{"formula": "Cd1 Hg2 Se3", "sg": "Cc", "xc": "r²SCAN+rVV10", "ΔEf [eV/atom]": -0.4}
{"formula": "orthorhombic Bi₂SiO₅", "sg": "Cmc2₁", "xc": "HSE06 hybrid DFT", "ΔEf [eV/atom]": -1.8}
{"formula": "Hg1 O6 V2", "sg": "C2/m", "xc": "r²SCAN+U", "ΔEf [eV/atom]": -1.9}
{"formula": "Sr2CaCd2As2Se2", "sg": "R-3m", "xc": "r²SCAN+rVV10", "ΔEf [eV/atom]": -1.5}
{"formula": "Pt3 Zr1", "sg": "P6₃/mmc", "xc": "r2SCAN meta-GGA", "ΔEf [eV/atom]": -1.1}
{"formula": "Zn2PtO4", "sg": "P1", "xc": "r2SCAN meta-GGA", "ΔEf [eV/atom]": -1.2}
{"formula": "Nb5 O8 Rb2", "sg": "P4/mmm", "xc": "r2SCAN meta-GGA", "ΔEf [eV/atom]": -2.4}
{"formula": "Ba1 N3 Sc1", "sg": "Cmme", "xc": "r²SCAN+rVV10", "ΔEf [eV/atom]": -1.1}